{"formula": "cubic Sc2O3", "sg": "Ia-3", "case": "Mg on Sc's site next to a vacancy of O, charge +1, on the Sc site with 6 O at 2.08 to 2.16 Å, atom: Sc with 5 O at 1.97 to 2.10 Å, 2.3 Å from the defect", "xc": "PBEsol ΔSCF on r²SCAN geometries", "remark": "such values missed their lab check, which had only other elements", "ΔEB(Sc 2p) relative to the same site in the perfect lattice [eV]": 0.16, "Sc 2p XPS chemical shift vs. the mean of all scandium sites in the defect-free crystal [eV]": 0.23}